Simulation summary

RbPaF6 (Cmme) | rVV10 (remark: doubtful) | directional harmonic mean hole mass ⟨1/m_h*⟩⁻¹ 4.682 m_e
Na2NbBr4I2 (I4/mmm) | r2SCAN meta-GGA | V/N 33.6 A^3/atom
intermetallic Fe3Pd3Mn2 (Pmmm) | mBEEF (remark: not the ground state) | total magnetic moment per atom 2.29 μB/atom
BaLa2MgS5 (I4/mcm) | HSE06 hybrid DFT | computed band-gap energy 2.31 eV